Q: What does PBEsol on HSE06 geometries give for Zn replacing Al complexed with Ga replacing Al (Zn_Al–Ga_Al) in α-aluminium oxide (charge 0, spin 1/2, about C1 symmetry, nucleus: Ga with 6 O at 1.89 to 2.09 Å, part of the defect, 4.26 Å from the atom with the most spin) (remark: HSE06, which gave the structure, may spread the hole too far)?
A: The quadrupole coupling eQVzz/h of ⁶⁹Ga is 8.89 MHz and the net spin on the atom (in its Voronoi cell) is -0.001 electrons.

Q: What does HSE06 give for Os on Ti's site in tetragonal SrTiO3 (I4/mcm) (net spin 1 μB at charge -1 and 0 μB at charge -2) (remark: depends on the cell's size; may include a distortion of the host itself)?
A: The transition level above valence band (-1/-2) is 3.04 eV and the transition level below conduction band (-1/-2) is 0.31 eV.

Task: estimate the optB88-vdW//rev-vdW-DF2 result for adsorbed Al(C2H5)3F on Al/Ru-terminated RuAl(110) (remark: the same calculation in rev-vdW-DF2 missed its lab check; a bond is so stretched that an adsorbate may be little more than its pieces; some starts fell apart, so it may be short-lived).
Answer: formation energy (against Al(s), CH4(g), HF(g) and H2(g)) 0.72 eV

Task: estimate the r2SCAN result for Mn in solid solution in iridium dioxide (IrO2) (P4_2/mnm) (element-rich limits at μ_i = μ_i(pure element) or where a vacancy formation energy reaches zero, other compounds neglected) (remark: not checked against measurements).
Answer: equilibrium activation energy of diffusion as an interstitial, from its most stable site (Ir-rich) 3.97 eV and equilibrium activation energy of diffusion as an interstitial, from its most stable site (O-rich) 6.83 eV

Q: What does LC-ωPBE-D3(BJ)/SMD//B3LYP-D4 give for the aqueous cleavage of the Si-Si bond of SiH(SiH3)2-SiH3 (a cluster model of silicon) by HF (4 further explicit waters, etchant at 1 mol/L, an alternative to the lowest path found, direct path with no adduct) (remark: this method missed its lab check)?
A: The Gibbs energy barrier at 25 °C (largest rise from the reactants or any minimum reached first) is 138.2 kJ/mol.

Task: estimate the LDA on r2SCAN+rVV10 geometries result for a shorted capacitor of polar (Pca21) Hf0.5Zr0.5O2 (001) on Ti-ended TiN(111) and under Pd(111) (8 cation planes thick, ordered alloy, rock-salt TiN and fcc Pd strained to fit the film, abrupt single-domain model, polarization counted from cubic fluorite, polarized toward the top interface) (remark: the same calculation in HSE06 missed its lab check; the top electrode is strained by up to 5.4%).
Answer: electron barrier (interface that the polarization points away from) 0.99 eV, electron barrier (interface that the polarization points toward) 3.02 eV, hole barrier (interface that the polarization points away from) 3.08 eV and hole barrier (interface that the polarization points toward) 1.05 eV

Q: What does r2SCAN give for Mg replacing Zr (Mg_Zr) in ferroelectric orthorhombic zirconium oxide (remark: this charge state isn't settled)?
A: The displacement of the Mg atom from the lattice site (charge +1) is 0.34 Å.

Q: What does r2SCAN give for Li migration along the Σ5 (210)[001] symmetric tilt grain boundary in fcc Rh (remark: this method missed its lab check)?
A: The migration barrier of the pair of substitutional Li and a vacancy on Rh sites (along [001]) is 1.27 eV, the migration barrier of the pair of substitutional Li and a vacancy on Rh sites (along [1-20]) is 1.62 eV, the migration barrier of the Li interstitial or interstitialcy (along [001]) is 1.37 eV and the migration barrier of the Li interstitial or interstitialcy (along [1-20]) is 1.81 eV.

Task: estimate the binary-encounter-Bethe (BEB) theory on G0W0 levels//ωB97X-D3(BJ) result for gaseous InF2 (name: indium difluoride) (remark: not checked against measurements).
Answer: total electron-impact ionization cross section at 100 eV 6.66 Å², total electron-impact ionization cross section at 200 eV 6.08 Å², total electron-impact ionization cross section at 500 eV 4.05 Å² and total electron-impact ionization cross section at 1000 eV 2.59 Å²

Task: estimate the TASK on r2SCAN geometries result for calcium-doped GaSb (F-43m) with a dopant concentration of 5.5×10²⁰ atoms/cm³ (3.12% of the gallium replaced) (neutral dopant superlattice, lattice fixed at the undoped r2SCAN+rVV10 value, 3m site, without SOC) (remark: not checked against measurements; another form is close in energy, and other methods may prefer it).
Answer: dopant scattering potential for holes (rms matrix element times cell volume, between states 0.52 Å⁻¹ apart and 0.30 eV from the band edge) 95 eV Å³

Q: What does harmonic transition-state theory on rev-vdW-DF2 give for the reaction Si2H6* → SiH3SiH2* + H* on Ru/Si-terminated CsCl-type RuSi(110) precovered with 7.2 Cl per nm² (slab cell with a surface area of 0.97 nm²) (remark: this method missed its lab check on clean surfaces' barriers; the surface itself rearranges; an adsorbate has partly split; the layer rearranges into a higher form than its reference, and a lower one may exist)?
A: The log10 of the backward rate constant in s⁻¹ (300 °C, per site at unit coverages) is 9.3.

Task: estimate the r2SCAN result for an In atom (bonded to 6 O; 2.89 Å from the defect) at interstitial H (charge +1; as a hydroxyl; nearest metals In at 2.8 Å, In at 2.9 Å, In at 2.9 Å, In at 3.0 Å and In at 3.0 Å) in a-In–Ga–Zn–O with cation ratio In:Ga:Zn = 10:1:1 (remark: not checked against measurements; a learned potential made the glass; includes a lasting rearrangement of the glass; without the cell's charged background, about 0.2 eV higher per unit of positive charge; with the core hole its sign may differ).
Answer: initial-state In 1s binding-energy shift (relative to its element's mean in the defect-free film) -0.53 eV and initial-state In 1s binding-energy shift (relative to the same atom without the defect) -0.07 eV

Task: estimate the HSE06 on r2SCAN geometries result for a Ga atom (bonded to 4 O; 3.35 Å from the defect) at an O vacancy holding one H (charge -1; as H on metal; the missing O was bonded to 3 Ga; nearest metals Ga at 1.5 Å, Ga at 1.8 Å, Ga at 2.2 Å, Ga at 3.3 Å and Ga at 3.4 Å) in amorphous Ga2O3 (remark: such values missed their lab check; a learned potential made the glass; metals trap two of the electrons).
Answer: quadrupole coupling C_Q of ⁷¹Ga -21.3 MHz

Task: estimate the r2SCAN result for Rh_Os at the (0001) I2 stacking fault in osmium (Os) (P6_3/mmc) (remark: this method missed its lab check).
Answer: change in the fault energy per 1% of sites (estimated for a dilute random solution) -12.4 mJ/m²

Q: What does PBEsol ΔSCF on r2SCAN+rVV10 geometries give for a Cl atom (in Cl4H5HfN3Ta; bonded to Ta; Cl-Ta 2.40 Å) of the adsorbed product of the step Hf-N-H* + TaCl5 → Hf-N-TaCl4* + HCl (earlier: HfCl4 binds at N-H and loses Cl as HCl, then NH3 replaces the grafted group's Cl with NH2, releasing HCl (three times)) on β-Si3N4(0001) with 6.0 NH2 and 6.0 NH per nm² (coverage 0.67 per nm²) (remark: not checked against measurements; the product may have lower forms)?
A: The core-level Cl 2p3/2 binding-energy shift (relative to Cl bonded to Ta in gaseous TaCl5, a mean over 5 such atoms) is -4.66 eV.

Task: estimate the optB88-vdW//rev-vdW-DF2 result for the reaction MoCp2Cl2(g) + 2 CH3CH(CH3)OH(g) → Mo(s) + 2 CpH(g) + 2 CH3C(CH3)O(g) + 2 HCl(g) (remark: this method missed its lab check, putting depositions too far uphill).
Answer: electronic reaction energy 2.71 eV, reaction free energy with each gas at 1 bar (200 °C) -0.15 eV, reaction free energy with each gas at 1 bar (300 °C) -0.66 eV and reaction free energy with each gas at 1 bar (400 °C) -1.16 eV